Computed values

According to HSE06 hybrid DFT, N on O's site next to Sc on Hf's site in HfO2 (space group Pca21) (charge +1, spin 1/2, on the O site with 3 Hf at a mean 2.10 Å, about C1 symmetry, nucleus: Sc with 6 O at 1.99 to 2.27 Å and 1 N at 2.08 Å, part of the defect, 2.08 Å from the atom with the most spin) (remark: transition-metal guests' couplings missed their lab check; the electron may be partly the host's own) has an isotropic ⁴⁵Sc hyperfine coupling a of -8.28 MHz and an axial ⁴⁵Sc hyperfine coupling b (A∥ = a + 2b) of 3.38 MHz. According to r²SCAN on HSE06 geometries, scandium substituting for hafnium (ScHf) in zircon-type hafnium orthosilicate (charge 0, spin 1/2, about C1 symmetry, nucleus: Sc with 8 O at 2.08 to 2.71 Å, part of the defect, 2.71 Å from the atom with the most spin) (remark: transition-metal guests' couplings missed their lab check; a lower, rearranged state exists) has an isotropic ⁴⁵Sc hyperfine coupling a of -7.04 MHz and an axial ⁴⁵Sc hyperfine coupling b (A∥ = a + 2b) of 0.95 MHz. According to r²SCAN on HSE06 geometries, Sc on Si's site next to interstitial C in 4H-SiC (space group P63mc) (4H polytype, charge 0, spin 1/2, on the quasi-cubic site of Si, about Cs symmetry, nucleus: Sc with 6 C at 2.09 to 2.61 Å, part of the defect, 2.34 Å from the atom with the most spin) (remark: transition-metal guests' couplings missed their lab check) has an isotropic ⁴⁵Sc hyperfine coupling a of -22.6 MHz and an axial ⁴⁵Sc hyperfine coupling b (A∥ = a + 2b) of 7.88 MHz. According to PBEsol on HSE06 geometries, scandium substituting for silicon (ScSi) in sinoite (disilicon dinitride oxide) (charge +1, spin 1, about C1 symmetry, nucleus: Sc with 1 O at 1.85 Å and 4 N at 1.97 to 2.87 Å, part of the defect, 2.17 Å from the atom with the most spin) (remark: transition-metal guests' couplings missed their lab check) has an isotropic ⁴⁵Sc hyperfine coupling a of -5.60 MHz and an axial ⁴⁵Sc hyperfine coupling b (A∥ = a + 2b) of 0.16 MHz.